Simulation summary

BaSiO3 (C2/c) by r2SCAN shifted to the HSE06 gap => refractive index at 589 nm for light polarized along b 1.64, refractive index n along [100] at λ = 589 nm 1.64, refractive index at 589 nm for light polarized along c 1.66 [experiment: BaSiO3 (P212121): refractive index = 1.67; BaSiO3 (amorphous): refractive index = 1.646 (at 589 nm)]